When Al2Rh3Mo (P4/mmm) (uniaxial strain ∥ [001]: -1.5%) is calculated with DFT-HSE06 (remark: doubtful: the average over energy may be far from the value at the Fermi level itself, and can even change the other way), the density of electronic states g(E) within roughly 0.2 eV on either side of the Fermi level is 0.187 states/eV per atom.
When Fe6PtCo (P-6m2) is calculated with DFT-HSE06 (remark: not the ground state), the density of electronic states g(E) within roughly 0.2 eV on either side of the Fermi level is 0.429 states/eV per atom, the spin polarization near EF is -55.99 % and the max. atomic spin moment ms is 3.219 μ_B.
We ran DFT (LDA) on InNiCuMg (F-43m) and found that its density of electronic states g(E) within roughly 0.2 eV on either side of the Fermi level is 0.354 states/eV per atom and its ⟨vF⟩ is 9.049 10⁵ m/s.
When AlMoO2 (R-3m) (at a pressure of 12 GPa) is calculated with mBEEF, the density of electronic states g(E) within roughly 0.2 eV on either side of the Fermi level is 0.234 states/eV per atom and the ⟨vF⟩ is 7.035 10⁵ m/s.
When ScYSe (P4/nmm) (biaxially strained by -1.6% in the (001) plane) is calculated with DFT-r2SCAN, the density of electronic states g(E) within roughly 0.2 eV on either side of the Fermi level is 0.738 states/eV per atom, the strain energy is 6.418 meV per atom and the average in-plane stress (tensile positive) is -2.962 GPa.
When In3PdIrHf3 (P-6) is calculated with r²SCAN+rVV10, the density of electronic states g(E) within roughly 0.2 eV on either side of the Fermi level is 0.359 states/eV per atom.
When ReHfSe4 (Cmmm) is calculated with rMS-RPBEl, the density of electronic states g(E) within roughly 0.2 eV on either side of the Fermi level is 0.608 states/eV per atom, the spin polarization near EF is -19.45 % and the max. atomic spin moment ms is 0.964 μ_B.
We ran MS1 on Nb3Co2PdSi3 (P3m1) and found that its density of electronic states g(E) within roughly 0.2 eV on either side of the Fermi level is 0.423 states/eV per atom.
We ran DFT-PBEsol on Cu4Sr2Ba (Immm) (same cell size and shape as BaSr2Ag4) and found that its density of electronic states g(E) within roughly 0.2 eV on either side of the Fermi level is 0.535 states/eV per atom.
We ran DFT-PBEsol on CaMgCd2Al2 (P-3m1) (on the lattice of CaMgZn2Al2) and found that its density of electronic states g(E) within roughly 0.2 eV on either side of the Fermi level is 0.347 states/eV per atom.
We ran DFT-PBEsol on Ru2B3 (P6_3/mmc) ([11-20]–[0001] shear strain: +3.38%) and found that its density of electronic states g(E) within roughly 0.2 eV on either side of the Fermi level is 0.201 states/eV per atom, its strain energy is 6.932 meV per atom and its τ_shear is 7.091 GPa.
When ordered ScTe0.5S0.5 (R3m) (biaxially strained by +1% in the (10-10) plane) is calculated with DFT (LDA) (remark: doubtful: the k-mesh, or the interpolation on it, may be too coarse), the density of electronic states g(E) within roughly 0.2 eV on either side of the Fermi level is 0.249 states/eV per atom and the ⟨vF⟩ is 2.673 10⁵ m/s.
When AgPd2Cr (P4/mmm) is calculated with DFT-r2SCAN, the density of electronic states g(E) within roughly 0.2 eV on either side of the Fermi level is 0.654 states/eV per atom, the ⟨vF⟩ is 4.180 10⁵ m/s, the spin polarization near EF is 60.76 %, the GH is 55.41 GPa, the Hill-averaged Young's modulus is 146.9 GPa and the elastic stiffness coefficient c11 is 191.9 GPa.
When AlPdMg2 (P4/mmm) (uniaxial strain ∥ [100]: -3.6%) is calculated with LAK, the density of electronic states g(E) within roughly 0.2 eV on either side of the Fermi level is 0.311 states/eV per atom, the ⟨vF⟩ is 9.682 10⁵ m/s, the strain energy is 1.535 meV per atom and the σ (uniaxial, tension positive) is -0.628 GPa.
We ran DFT-r2SCAN on ScTi2NiO6 (R3) and found that its density of electronic states g(E) within roughly 0.2 eV on either side of the Fermi level is 0.368 states/eV per atom, its spin polarization near EF is -99.52 % and its max. atomic spin moment ms is 1.555 μ_B.
When Au3Ca2P (R-3m) is calculated with DFT (LDA), the density of electronic states g(E) within roughly 0.2 eV on either side of the Fermi level is 0.440 states/eV per atom.